Simulation summary

formula; symmetry; case; functional; remark; result
zinc-blende cadmium sulphide; F4̄3m, no. 216; substitutional palladium on the cadmium site; DD-RSH-CAM; -; "zero-phonon energy for hole capture at a centre of charge -1 1.87 eV; relaxation energy for hole capture in charge state -1 0.36 eV; average phonon energy for hole capture in charge state -1 27 meV; Huang–Rhys factor S (lower bound, hole capture, q = -1) 13.2; classical energy barrier for hole capture by multiphonon emission at charge -1 1.61 eV; PL peak position for radiative hole capture by the -1 charge state 1.51 eV"
the reaction SiIN(CH3)2* → N(CH3)2* + SiI* on Si-terminated HfSi(210) (axes b < c < a); -; -; harmonic transition-state theory on rev-vdW-DF2; this method missed its lab check on barriers; "log10 of the rate constant of the forward reaction in s⁻¹ at 200 °C 4.8; log10 of the rate constant of the forward reaction in s⁻¹ at 300 °C 6.3; log10 of the rate constant of the forward reaction in s⁻¹ at 400 °C 7.4; log10 k_b (s⁻¹ per site, unit coverages) at 300 °C 9.2"
wurtzite zinc oxide; P6₃mc, no. 186; magnesium–copper defect pair (Mg_Zn–Cu_Zn), charge +1, spin 1, about C1 symmetry, nucleus: Zn with 4 O at 1.95 to 2.04 Å, 3.31 Å from the atom with the most spin; HSE06; the isotropic part lacks core polarization; "isotropic hyperfine coupling constant of ⁶⁷Zn -3.79 MHz; ⁶⁷Zn dipolar hyperfine coupling T (A∥ = a_iso + 2T) -0.39 MHz"
rutile tin dioxide; P4₂/mnm, no. 136; substitutional rhenium on the tin site, net spin 2 μB at charge +1 and 3 μB at charge 0; r2SCAN; "one charge would lose its carrier to a band; from an extrapolated curve; such barriers missed their lab check, and real ones can be far lower"; classical hole trapping barrier from configuration-coordinate potential energy curves, defect charge 0 before capture 0.40 eV
gas-phase dissociative electron attachment e⁻ + AuMe(PMe3) → AuMe⁻ + PMe3; -; -; CCSD(T)//ωB97X-D3(BJ); not checked against measurements; thermochemical threshold E_th(0 K) 1.38 eV
[Zr(C₄H₂O₄)(OH)₂(H₂O)₂](aq); -; "distorted octahedral, singlet, ligand bound by 2 carboxyl O; ligand, in any protonation state: maleate"; B3LYP-D4/C-PCM with no outer waters; -; "bond distance d(O–H) for the H with the most positive atomic charge 0.972 Å; E_ZPE 346.8 kJ mol⁻¹; coordination number of zirconium 6"
gas-phase oxidative addition Ir(EtCp)(CO) + CH3OH → IrH(CH3O)(EtCp)(CO); -; -; PW6B95-D3(BJ)//ωB97X-D3(BJ); "the same calculation in ωB97M-V missed its lab check on transition metals' reaction enthalpies; strong spin-orbit coupling is left out"; reaction enthalpy ΔH_r (298 K) -140.7 kJ mol⁻¹
amorphous Ta72Si18C10; -; melt-quenched; r²SCAN on PBEsol geometries; a learned potential made the glass; "approximate Ta share of the PDOS at E_F 97 %; approximate Si share of the PDOS at E_F 2 %; approximate C share of the PDOS at E_F 1 %"